Simulation summary

r2SCAN+U gives Rb3Mn2SnF9 (space group P-3m1) a sizes of spin moments (with spin-orbit coupling, Mn) of 4.24 μB.
r2SCAN predicts that HfTiAu$_{6}$ (space group No. 25) has a sizes of spin moments (with spin-orbit coupling, Ti) of 0.33 μB and a net spin moment (with spin-orbit coupling) of 0.36 μB per formula unit.
r2SCAN predicts that fluorite PuO$_{2}$ has a sizes of spin moments (with spin-orbit coupling, Pu) of 3.43 μB.
r2SCAN predicts that PaNiRh$_{2}$ (space group No. 123) has a sizes of spin moments (with spin-orbit coupling, Ni) of 0.30 μB and a net spin moment (with spin-orbit coupling) of 0.36 μB per formula unit.
r2SCAN predicts that NiGaCm$_{3}$S$_{7}$ (space group No. 173) has a sizes of spin moments (with spin-orbit coupling, Ni) of 1.37 μB and a sizes of spin moments (with spin-orbit coupling, Cm) of 6.54 μB.
r2SCAN+rVV10 predicts that PuI$_{2}$Cl (space group No. 71) has a sizes of spin moments (with spin-orbit coupling, Pu) of 4.57 μB and a net spin moment (with spin-orbit coupling) of 4.85 μB per formula unit.
r2SCAN+U+rVV10 gives Cu$_{2}$PuO$_{6}$ (space group No. 2) a sizes of spin moments (with spin-orbit coupling, Pu) of 0.95 μB.
r2SCAN predicts that Li2VTeO6 (space group Pnn2) has a sizes of spin moments (with spin-orbit coupling, V) of 0.77 μB.
r2SCAN+rVV10 gives Li3 Te4 U1 (space group P2/c) a sizes of spin moments (with spin-orbit coupling, U) of 1.53 μB.
r2SCAN gives PbFePtO6 (space group P-3) a sizes of spin moments (with spin-orbit coupling, Fe) of 2.18 μB.
r2SCAN+U gives Ni$_{2}$ScSbO$_{6}$ (space group No. 146) a sizes of spin moments (with spin-orbit coupling, Ni) of 1.68 μB.
r2SCAN gives Ti$_{2}$PtGa (space group No. 123) a sizes of spin moments (with spin-orbit coupling, Ti) of 0.55 μB.
r2SCAN gives FeNi$_{4}$Pt$_{4}$ (space group No. 139) a sizes of spin moments (with spin-orbit coupling, Fe) of 3.35 μB, a sizes of spin moments (with spin-orbit coupling, Ni) of 0.91 μB, a sizes of spin moments (with spin-orbit coupling, Pt) of 0.36 μB and a net spin moment (with spin-orbit coupling) of 8.00 μB per formula unit.
r2SCAN+rVV10 gives CuPt2F12 (space group P-1) a sizes of spin moments (with spin-orbit coupling, Cu) of 0.98 μB, a sizes of spin moments (with spin-orbit coupling, Pt) of 0.21 μB and a net spin moment (with spin-orbit coupling) of 2.53 μB per formula unit.
r2SCAN+U predicts that TlFeTc$_{2}$O$_{8}$ (space group No. 2) has a sizes of spin moments (with spin-orbit coupling, Fe) of 3.45 μB, a sizes of spin moments (with spin-orbit coupling, Tc) of 0.20 μB and a net spin moment (with spin-orbit coupling) of 3.00 μB per formula unit.
r2SCAN+U gives SrBiCoRuO$_{6}$ (space group No. 7) a sizes of spin moments (with spin-orbit coupling, Co) of 2.59 μB and a sizes of spin moments (with spin-orbit coupling, Ru) of 1.44 μB.
r2SCAN gives TiTaMn$_{2}$ (space group No. 123) a sizes of spin moments (with spin-orbit coupling, Ti) of 0.36 μB, a sizes of spin moments (with spin-orbit coupling, Ta) of 0.23 μB, a sizes of spin moments (with spin-orbit coupling, Mn) of 0.74 μB and a net spin moment (with spin-orbit coupling) of 0.63 μB per formula unit.
r2SCAN gives CaPuO4 (space group R-3m) a sizes of spin moments (with spin-orbit coupling, Pu) of 1.81 μB and a net spin moment (with spin-orbit coupling) of 1.93 μB per formula unit.
r2SCAN+U predicts that NaTl2PuI6 (space group R3) has a sizes of spin moments (with spin-orbit coupling, Pu) of 4.76 μB and a net spin moment (with spin-orbit coupling) of 4.86 μB per formula unit.
r2SCAN+rVV10 predicts that Hf$_{3}$VTe$_{8}$ (space group No. 166) has a sizes of spin moments (with spin-orbit coupling, V) of 1.97 μB and a net spin moment (with spin-orbit coupling) of 1.94 μB per formula unit.
r2SCAN gives CrMnIr$_{6}$ (space group No. 123) a sizes of spin moments (with spin-orbit coupling, Cr) of 2.15 μB, a sizes of spin moments (with spin-orbit coupling, Mn) of 3.40 μB, a sizes of spin moments (with spin-orbit coupling, Ir) of 0.25 μB and a net spin moment (with spin-orbit coupling) of 3.92 μB per formula unit.
r2SCAN+rVV10 gives Li$_{2}$TlPdBr$_{6}$ (space group No. 2) a sizes of spin moments (with spin-orbit coupling, Pd) of 0.48 μB.
r2SCAN predicts that UGeSe (space group No. 139) has a sizes of spin moments (with spin-orbit coupling, U) of 2.03 μB.
r2SCAN+U gives BiMnIrO6 (space group P42nm) a sizes of spin moments (with spin-orbit coupling, Mn) of 3.62 μB and a sizes of spin moments (with spin-orbit coupling, Ir) of 0.51 μB.
r2SCAN+U predicts that K$_{2}$RaMnV$_{2}$O$_{8}$ (space group No. 164) has a sizes of spin moments (with spin-orbit coupling, Mn) of 4.23 μB and a net spin moment (with spin-orbit coupling) of 5.00 μB per formula unit.
r2SCAN+rVV10 predicts that TaNb2Se6 (space group C2/m) has a sizes of spin moments (with spin-orbit coupling, Nb) of 0.15 μB.
r2SCAN+rVV10 gives KTl$_{2}$OsBr$_{8}$ (space group No. 10) a sizes of spin moments (with spin-orbit coupling, Os) of 1.14 μB.
r2SCAN+rVV10 predicts that Rb$_{2}$CuICl$_{3}$ (space group No. 41) has a sizes of spin moments (with spin-orbit coupling, Cu) of 0.53 μB.
r2SCAN predicts that Ba$_{2}$AmSbO$_{6}$ (space group No. 148) has a sizes of spin moments (with spin-orbit coupling, Am) of 5.16 μB and a net spin moment (with spin-orbit coupling) of 5.82 μB per formula unit.
r2SCAN predicts that AuCrSnSe$_{3}$ (space group No. 63) has a sizes of spin moments (with spin-orbit coupling, Cr) of 3.04 μB and a net spin moment (with spin-orbit coupling) of 3.03 μB per formula unit.
r2SCAN+U gives SrCoTaO$_{5}$ (space group No. 15) a sizes of spin moments (with spin-orbit coupling, Co) of 2.85 μB.
r2SCAN predicts that BaPdPuO$_{6}$ (space group No. 163) has a sizes of spin moments (with spin-orbit coupling, Pu) of 1.87 μB.